{"compound": "ordered In0.5Al0.5P", "space_group": "P-4m2, #115", "system": "Pt-on-In substitution", "method": "HSE06", "closest platinum–phosphorus distance, charge state -2 [Å]": 2.35, "displacement of Pt from the lattice site in charge state -2 [Å]": 0.03}
{"compound": "ordered InAs0.25P0.75", "space_group": "P-43m, #215", "system": "Pt interstitial defect, alloy with ordered site occupancies", "method": "HSE06", "closest platinum–phosphorus distance, charge state +1 [Å]": 2.30}